DFT (PBEsol) gives Y2MnNi4As3 in P-4m2 (on the lattice of Y2MnNi4P3) a D(E) averaged from about 0.2 eV below to about 0.2 eV above E_F of 0.587 states/eV per atom, an electron spin polarization in an energy window around E_F of 3.59 % and a maximum site-projected spin moment of 2.742 μB.